hydroxylated (-111) surface of monoclinic ZrO2 with 4.5 bridging OH groups per nm², band of the Zr-O stretch of OH bonded to Zr (one mode per cell) at the reacting site after the step O-HfCl3* + H2O → O-HfCl2(OH)* + HCl (earlier: HfCl4 binds at O-H and loses Cl as HCl), in-plane cell area of 1.3 nm²; DFT (PBEsol) (remark: not checked against measurements; the product may have lower forms; less sure, as it couples to atoms that were held; rough, from few k-points); infrared intensity (per cell, summed over both in-plane directions) 82 km/mol
In-Zn-O in the amorphous phase (In:Zn at. ratio 5:1), Zn atom (neighbours O at 1.94, 2.04, 2.11 and 2.43 Å; H at 1.75 Å; nearest metal In at 3.07 Å; 1.75 Å from the defect) at an O vacancy with one H 3.4 Å away (charge -1; as H on metal; the missing O was bonded to 3 In and 1 Zn; the metals nearest to the vacant site are In at 1.7 Å, In at 2.0 Å, In at 2.4 Å, In at 2.5 Å and Zn at 3.7 Å); r2SCAN meta-GGA (remark: such values missed their lab check; a learned potential made the glass; the structure isn't a minimum in HSE06; it may ionize in a larger cell; metals trap two of the electrons, and in HSE06 such forms are almost never as stable as charge +1); quadrupole coupling C_Q of ⁶⁷Zn -22.3 MHz; field-gradient asymmetry η 0.81
sphalerite (ZnS), Al–Na complex (Al_Zn–Na_Zn), charge state 0, Cs symmetry; RPBE at r2SCAN's lattice (remark: the defect has a further local mode, which wasn't calculated); mean distance from Al to 4 S neighbours (for the defect's Al, 64-site cell, one k-point) 2.264 Å
the reaction Ru(cymene)(chd)* + O* → Ru(cyclo[C(CH(CH3)2)CHCHC(CH2)CHCH])(chd)* + OH* on Ru(0001) precovered with 5.0 O per nm², 1.59 nm² cell, chd: 1,3-cyclohexadiene, cymene: p-cymene; optB88-vdW//rev-vdW-DF2 (remark: the same calculation in rev-vdW-DF2 missed its lab check on clean surfaces' barriers); activation barrier from the separately adsorbed reactants 1.59 eV
Si(001)-2×1 with all other surface sites capped by H, band of the bend of SiH bonded to Cl and two Si (the higher in wavenumber of 2 such; one mode per cell) at the reacting site before the step Cl* + H* → HCl(g) (with both atoms from the first of two neighbouring top atoms that aren't dimerised (SiH-Cl and GeH-H); each site atom also has an outer H), in-plane cell area of 2.4 nm²; r2SCAN+rVV10 (remark: not checked against measurements); infrared intensity (per cell, field normal to the surface) 16 km/mol
Ga vacancy near the interface of SiO2 on polar Al0.25Ga0.75N, Al0.25Ga0.75N side of interface 2, the N-face (000-1) of Al0.25Ga0.75N facing SiO2, 1.2 Å in, 4 N neighbours; HSE06 hybrid DFT (remark: one site in one model; the defect moves or rebonds away from this site); net spin moment (charge state -3) 0.00 μB; shortest distance across the vacancy, N-N (charge state -3) 2.84 Å
bare HfO2(-111) in the monoclinic phase, reaction MgCp2 → Mg(C5H5)* + C5H5* (dissociative adsorption), in-plane supercell area of 1.31 nm²; r2SCAN+rVV10; highest occupied level of the slab (before the step, relative to vacuum) -6.86 eV; lowest unoccupied level of the slab (before the step, relative to vacuum) -2.34 eV; change in the cell's outward dipole (with the products adsorbed, from the surface before the step) -0.06 e Å
adsorbed SiHCl3 on bare Cu(100), coverage 0.99 per nm², reacted: split into SiHCl2 (on Cu) and Cl (on Cu), 1 Si-Cl bond opened; rev-vdW-DF2 (remark: the same calculation in r2SCAN+rVV10 missed its lab check; other products may be lower); reactive adsorption energy from the gas (negative if exothermic) -1.31 eV